According to r2SCAN with HSE06's shift, amorphous Zr54Ba46 oxide (remark: a learned potential made the glass) has a computed Tauc optical gap of 5.168 eV and an index of refraction (n) for 633 nm light of 1.982.